Q: What does PBEsol give for the (100) surface of Zn5SSe2Te2 (space group I-4m2) (8.2 Å film)?
A: The E_vac − E_CBM is 3.7 eV.

Task: estimate the r2SCAN+rVV10 result for NaGeP (space group P63mc).
Answer: average volume per atom 21 Å^3/atom

Task: estimate the LDA result for GaAl2As3 (10-10) (space group P6_3mc) (thickness t = 3.5 Å).
Answer: calculated VBM–CBM gap 2.0 eV

Task: estimate the r2SCAN+SOC result for SrSn2Te3 (010) (space group C2/m) (thickness t = 20.5 Å).
Answer: E_vac − E_CBM 4.8 eV

Task: estimate the r2SCAN+rVV10 result for Nb2WCo9 (space group R3m).
Answer: DOS within ~0.4 eV of EF 0.819 states/eV per atom

Q: What does PBEsol give for SmCuSb2 (100) (space group P4/nmm) (thickness t = 4.3 Å)?
A: The specific surface energy is 0.8 J m-2.

Task: estimate the HSE03 result for Pb3SeTe2 (100) (space group Pmmn) (thickness t = 8.9 Å).
Answer: calculated minimum direct band gap 1.303 eV

Q: What does HSE06@PBE give for NaH (001) (space group Fm-3m) (thickness t = 14.3 Å)?
A: The calculated VBM–CBM gap is 4.1 eV.